DFT (LDA) gives a SrTiO3-based perovskite alloy with 1 La on the Sr sublattice and 1 Sc on the Ti sublattice per 8 formula units (one quasi-random cell, stress-free) (remark: not checked against measurements) an E − 0.875 E(perovskite SrTiO3) − 0.125 E(perovskite LaScO3) of 26.1 meV per formula unit.